YMgCu₄ (F4̄3m) by RPBE (remark: not checked against measurements) -> product of bulk resistivity and electron mean free path, ρ₀λ, for constant mean free path 13.4 ×10⁻¹⁶ Ω m²
RuCpEt(CO)2 adsorbed on bare Cu(111), 1.14 intact molecules per nm² by r²SCAN+rVV10 -> net atoms-in-molecules (Bader) charge on the adsorbate -0.05 e, ΔΦ -0.72 eV
the gas-phase dissociation Ta(iPr)Cl4⁺ → TaCl4⁺ + iPr by ωB97M-V//ωB97X-D3(BJ) (remark: not checked against measurements) -> D(0 K) 0.84 eV
single Cu atom adsorbed on Si(111) with a monolayer of H (one atop each top-layer Si atom) by transition-state theory on PBEsol with r²SCAN+rVV10's prefactor (remark: the same calculation in r2SCAN+rVV10 missed its lab check on barriers; the adatom is metastable, as it's lower once it enters or rearranges the surface; only a scale, as the barrier is under 3 kT) -> adatom hop rate per path along the easy diffusion direction at 250 °C 1.4e+11 s⁻¹, adatom hop rate per path along the easy diffusion direction at 400 °C 2.8e+11 s⁻¹
clean (110) surface of AlAs, reaction Sb (adatom) + As (top layer) → Sb (top layer) + As (adatom) (an adatom's exchange into the top layer), 1.36 nm² simulation cell by HSE06-D3(BJ)//r²SCAN+rVV10 (remark: not checked against measurements; a lower path may exist) -> activation energy barrier (E_a) 1.40 eV, E_a,rev 0.82 eV
Ti(CH3CH(CH3)O)3 adsorbed on Si-terminated C54-TiSi2(111) by r²SCAN+rVV10//rev-vdW-DF2 (remark: the same calculation in rev-vdW-DF2 missed its lab check) -> E_form using solid Ti and CH₄, H₂O and H₂ gases as references 1.82 eV
the gas-phase dissociative electron attachment e⁻ + AlCl3(SMe2) → AlCl3⁻ + Me2S by ωB97M-V//ωB97X-D3(BJ) (remark: not checked against measurements) -> minimum energy thermochemically required for the reaction at 0 K 0.01 eV
thermal RhAl ALD sequence [RhCl(CO)₂]2/purge/AlCl₃/purge/H₂/purge on Al/Rh-terminated RhAl(110), doses: 10 Pa for 2 s then 100 Pa for 10 s then 100 Pa for 10 s, with 5 s purges by a mean-field microkinetic model on optB88-vdW//rev-vdW-DF2 (worse than guessing on published processes) (remark: this model missed its lab check; growth from the precursor alone may be false; the model has no sink for the precursor's carbon, so any that stays limits growth; self-limited growth, off the film's composition) -> net Al growth per cycle at 200 °C 0.013 atoms/nm², net Rh growth per cycle at 200 °C 1.5 atoms/nm², net Al growth per cycle at 300 °C 0.094 atoms/nm², net Rh growth per cycle at 300 °C 8.3 atoms/nm²
alpha-quartz SiO2 (P3221), P on Si's site next to a vacancy of O, net spin 1 μB at charge +2 and 0 μB at charge +1, in a metastable form at charge +1 by HSE06 hybrid DFT (remark: such energies were too low in their lab check) -> vertical emission energy for recombination of a conduction band electron with the defect in charge state +2 4.01 eV, vertical photoionization energy for electron emission from charge state +1 7.72 eV, vertical PL energy, valence band hole captured by the defect at q = +1 0.10 eV, vertical valence-band-to-defect transition energy, initial charge +2 3.81 eV
AlH(CH₃)F* fragmentation step giving AlHF* + CH₃* on an IrAl(110) slab with an Al/Ir mixed termination by harmonic transition-state theory on r²SCAN+rVV10//rev-vdW-DF2 (remark: the same calculation in rev-vdW-DF2 missed its lab check on barriers; a bond is so stretched that an adsorbate may be little more than its pieces) -> log10 k_fwd (s⁻¹) at 200 °C 3.0, log10 k_fwd (s⁻¹) at 300 °C 4.6, log10 k_fwd (s⁻¹) at 400 °C 5.8, log10 of the reverse rate coefficient in s⁻¹ per surface site at 300 °C, for unit coverages of the reacting species 5.9
hydroxylated monoclinic HfO2(-111), with 2.3 terminal OH and 2.3 bridging OH per nm², band of the antisymmetric deformation of CH3 bonded to O (6 modes per cell) at the reacting site after the step O-H* + Hf(OMe)4 → O-Hf(OMe)3* + MeOH, 1.3 nm² cell by rev-vdW-DF2 (remark: not checked against measurements; the product may have lower forms) -> surface-normal component of the infrared intensity per cell 3.4 km/mol
SnO₂(110) (rutile, clean surface), Mo atom (in ClMoO2; bonded to 2 O and Cl, and to 3 O of the surface) of the adsorbed product of the step MoO2Cl2 → MoO2Cl* + Cl*, adsorption density 0.78 nm⁻² by r²SCAN on r²SCAN+rVV10 geometries (remark: the product may have lower forms; less sure, as electrons probably drifted into a level that the hole pulls down) -> Bader charge on Mo in the core-hole state, including the charge of the hole 2.33 e, Bader electrons gained by the adsorbate upon core-hole creation (overestimates the charge transfer) 0.68
2H-WSe2 (P63/mmc) with N on 2.08% of the Se sites (6.7×10²⁰ cm⁻³), bulk layered crystal, periodic array of neutral dopants, at the undoped r2SCAN+rVV10 lattice, no spin-orbit coupling by TASK on r²SCAN+rVV10 geometries (remark: not checked against measurements; its carriers are neither clearly free nor bound) -> energy of the conduction valley at 0.25 of the way from K to H relative to the band edge (undoped host) 0.097 eV, change on doping in the energy of the conduction valley at 0.25 of the way from K to H relative to the band edge -0.106 eV, depth of the valence valley at K below the valence band edge (undoped host) 0.222 eV
CHCHC(C)O(a) → CCHC(C)O(a) + H(a) on the Mo(321) facet by harmonic transition-state theory on RPBE//rev-vdW-DF2 -> log10 k_fwd (s⁻¹) at 200 °C 9.6, log10 k_fwd (s⁻¹) at 300 °C 10.3, log10 k_fwd (s⁻¹) at 400 °C 10.7, log10 of the reverse rate coefficient in s⁻¹ per surface site at 300 °C, for unit coverages of the reacting species 6.1
underdense amorphous InGaZnO₄ of density 5.53 g/cm³, In atom (neighbours O at 2.09, 2.10, 2.12, 2.14 and 2.18 Å; nearest metal Zn at 2.94 Å; 5.31 Å from the defect) at an O vacancy holding one H (charge 0; as H on metal; the missing O was bonded to 3 In and 1 Zn; nearest metals In at 1.8 Å, Zn at 2.2 Å, In at 2.5 Å, In at 2.7 Å and In at 2.8 Å) by LAK on r²SCAN geometries (remark: a learned potential made the glass; it may ionize in a larger cell; this form is never the stable one in HSE06) -> integrated s spin density within the atom's PAW sphere 0.005 electrons, on-site p spin magnetisation within the PAW radius 0.003 electrons, d component of the site-projected spin magnetisation (PAW sphere) 0.001 electrons
RuSi (Pm-3m), randomly placed Ru vacancies, 6.1 per 100 lattice sites, or 12% of the Ru sites by LDA on PBEsol geometries -> density of states at the Fermi level 0.24 states/(eV atom)